Calculated properties

At the r²SCAN level, monoclinic Li₅USe₅ (C2/m) shows a b-axis electron effective mass of 2.2 m_0, a m$_e$* (17° from [101]) of 6.2 m_0 and a m$_e$* (11° from [10−1]) of 21 m_0.
At the r2SCAN+U level, Li$_5$CrCl$_8$ (No. 65) shows an electron effective mass along [001] of 2.9 m_0 and an effective mass of electrons along the crystallographic a axis of 3.5 m_0.